## TiCuZnSn in Pmmm, No. 47
r2SCAN meta-GGA results
remark: without LO-TO splitting
top zone-centre optical mode: 286 cm-1

## Zn5S2SeTe2 in R3m, No. 160, uniaxially strained by +0.5% along [1-100]
r2SCAN meta-GGA results
lowest Γ-point phonon frequency excluding acoustic modes (imaginary reported as negative): 34.78 cm-1

## rock-salt CdS in Fm-3m
PBEsol on HSE06 bands + spin-orbit coupling results
remark: doubtful
directionally averaged hole mobility at 300 K: 26.21 cm² V⁻¹ s⁻¹
hole mobility along the stress direction at 300 K: 26.21 cm² V⁻¹ s⁻¹
μp (⊥ stress, avg., 300 K): 26.21 cm² V⁻¹ s⁻¹
observed: CdS (P63mc): hole mobility = 0.005 m²/(V s) (300 K, pure)

## HgSc4As4S in R3m, No. 160
MACE-MPA-0 (machine-learned potential) results
G_VRH: 9.97 GPa
modulus of elasticity (Hill average): 28.16 GPa
C11: 71.53 GPa
C12: 46.74 GPa
C13: 41.82 GPa
C33: 75.02 GPa

## CuAu2Zn in P4/mmm, No. 123
r2SCAN meta-GGA results
ρ: 14.41 g/cc
⟨dNN⟩: 2.721 angstrom
cell length a: 4.111 angstrom
unit cell dimension c: 3.565 angstrom
average of the 12 shortest interatomic distances from the Cu site: 2.783 angstrom

## CdGa4P4Se in R3m, No. 160
r2SCAN meta-GGA results
remark: without LO-TO splitting
top zone-centre optical mode: 375 cm-1

## LuHOSe in P2_1/m, No. 11
HSE06 hybrid DFT results
calculated smallest valence-to-conduction band gap at the same k-point: 3.771 eV

## CrCoPt2 in P4/mmm
HSE06 hybrid DFT results
remark: doubtful: the cell isn't fully relaxed
ΔHf: -0.42 eV/atom